intermetallic PtPd₃Ag₂ (space group No. 11) by PET-OMat-S (machine-learned potential) => bulk modulus 146 GPa
lead tin telluride PbSn₅Te₆ (space group No. 12), (010) slab, slab thickness = 13.4 Å by SCAN+rVV10 => electron affinity 4.11 eV
copper zinc gallium germanide Cu₈Zn₂GaGe (space group No. 2) by GGA-PBEsol => volume 12.4 Å³/atom
intermetallic LaYIrGa, (010)-oriented slab, roughly 10 angstroms thick, using the ordered phase's crystallographic axes, outermost gallium atoms replaced by indium by GGA-PBEsol => work function 3.04 eV